## HfSe3 (Cmcm, No. 63)
r²SCAN+rVV10 results
∂Eg/∂p: -151 meV/GPa
calculated band gap volume deformation potential: 4.97 eV
calculated hydrostatic deformation potential of the lowest direct gap (dE/d ln V): 4.64 eV
hydrostatic bulk modulus: 32.8 GPa